{"formula": "reaction [Si(OH)₄] + C₉H₇NO ⇌ [Si(C₉H₆NO)(OH)₃] + H₂O in aqueous solution", "case": "ligand, in any protonation state: 8-hydroxyquinolinate", "xc": "DLPNO-CCSD(T)/CBS//B3LYP-D4 plus ωB97M-V/SMD solvation with no outer waters", "remark": "not checked against measurements, and ωB97M-V/SMD's mean absolute error on binding constants is 8.1 log units", "log K value for the reaction at 25 °C": -3.3}